{"formula": "Be₂SnSiAs₄", "sg": "I4̄, No. 82", "case": "-1.6% (110) biaxial strain", "xc": "r2SCAN", "remark": "without LO-TO splitting", "highest-frequency Γ mode without LO–TO splitting [cm⁻¹]": 571}